Simulation summary

BiAlCa2O6 in I4/m
functional: SevenNet-0 (machine-learned potential)
ΔHf: -2.25 eV/atom

Ru2Ni2Ti2ZrHf in P-4m2
functional: HSE06
softest optical mode frequency at q = 0 (negative if unstable): 26.86 1/cm

TaAlCo3Cu in R3m
functional: EAM (force field)
V/N: 13.2 Å^3/atom

Bi5Sc10Sb3Te2 in Amm2
functional: MACE-MPA-0 (machine-learned potential)
V/N: 26.5 Å^3/atom

ZrSiO4 (zirconium silicate) in R-3m
functional: SevenNet-l3i5 (machine-learned potential)
ΔHf: -2.38 eV/atom
experiment: ZrSiO4 (zircon, I41/amd): formation enthalpy = -2033.4 kJ/mol

ZnCu2Au6 in Fmmm
functional: PET-OMat-S (machine-learned potential)
remark: without LO-TO splitting
highest-frequency Γ mode without LO–TO splitting: 179 1/cm

HfCu2P2 in P-3m1, under biaxial strain of -1.5% in the (0001) plane, other dimensions fixed
functional: PET-OMAD-S (machine-learned potential)
strain energy: 7.100 meV per atom
average of the two in-plane principal stresses (tension taken as positive): -5.468 GPa

InPd6Gd2 in P-3m1, uniaxial strain ∥ [0001]: +1.5%, transverse dimensions constant
functional: r²SCAN
electron spin polarization in an energy window around EF: 3.69 %
largest on-site spin moment: 7.092 μ_B
strain energy: 1.806 meV per atom
uniaxial stress (tension positive): 1.933 GPa

Pd6ZrLa in P4/mmm
functional: WC
electronic density of states near the Fermi level (within about 0.2 eV): 0.183 states/eV per atom

Mo2S3 (molybdenum sesquisulfide) in P21/m, uniaxially strained by +1% along [010]
functional: GFN1-xTB (tight binding)
remark: doubtful: it relaxed to a cell whose proportions differ from the given one's by over 8%
electronic density of states near the Fermi level (within about 0.2 eV): 0.266 states/eV per atom
strain energy: 0.452 meV per atom
uniaxial stress (tension positive): 1.043 GPa

USrCa2O6 in R-3
functional: PBEsol
remark: without LO-TO splitting
highest-frequency Γ mode without LO–TO splitting: 708 1/cm

SrCd2H6 in C2/m
functional: PBEsol
CBM effective mass: 0.57 mₑ

Ga7InTe3Se5 in P3m1
functional: PET-OMat-S+D3(BJ) (machine-learned potential)
Hill shear modulus: 16.62 GPa
E_Hill: 41.73 GPa
single-crystal elastic constant C11: 74.58 GPa
single-crystal elastic constant C12: 21.26 GPa
single-crystal elastic constant C13: 11.01 GPa
single-crystal elastic constant C33: 37.48 GPa

Au3Ag3O4 in R-3m, uniaxially strained by +3.6% along [0001]
functional: r²SCAN
average transverse strain: -0.908 %

PbCu3Pd4 in I4/mmm
functional: PET-MAD-S 1.6 (machine-learned potential)
ΔHf: -0.17 eV/atom

BaAlGeH in P3m1, +1.5% uniaxial strain along [0001]
functional: PBEsol
remark: doubtful
total (electronic + ionic) dielectric constant: 20.3